DFT results

DFT-PBEsol run on hydroxylated (101) face of α-cristobalite SiO₂ with 4.9 OH nm⁻² present as single silanols, band of the O-H stretch of weakly hydrogen-bonded OH bonded to Si (one mode per cell) at the reacting site after the step O-SiMe3* + GaMe3 → O-GaMe2* + SiMe4 (earlier: SiMe3(NMe2) binds at O-H and loses NMe2 as HNMe2), 1.6 nm² supercell (remark: the product may have lower forms) finished: mean length of the stretching bonds = 0.990 Å